Simulation summary

[transition-state theory on r²SCAN+rVV10] SiO₂ (amorphous, OH surface density 4.1/nm²), etch step (*O)2Si(OH)2 + H3PO4(g) → (*O)Si(OH)2(OPO(OH)2) + *OH (H3PO4 breaking the Si-O back bond; once the site has reacted with 1 H2O), at the Si that starts bonded to O at 1.61, O at 1.63, O at 1.63 and O at 1.63 Å, whose 1.63 Å bond breaks, 1.45 nm² cell (remark: this method missed its lab check on barriers; a higher saddle may lie on the way; one patch of a glass that a learned potential made; one site of one small amorphous model; the surface is metastable, as it has a lower form): base-10 logarithm of the reaction rate in s⁻¹ per unoccupied site, starting from the gaseous reactant at 1 Torr and 600 °C = 0.8, common logarithm of the rate coefficient in s⁻¹ for crossing the barrier from the adsorbed state at 25 °C = -6.5, common logarithm of the rate coefficient in s⁻¹ for crossing the barrier from the adsorbed state at 250 °C = 1.6, common logarithm of the rate coefficient in s⁻¹ for crossing the barrier from the adsorbed state at 600 °C = 5.9